1. BaKSF (P4/nmm): HSE06 computed smallest direct gap 3.793 eV
2. HfTaN (Pmn21), on the lattice of HfZrN: LDA density of states N(E) averaged over approximately EF ± 0.2 eV 0.507 states/eV per atom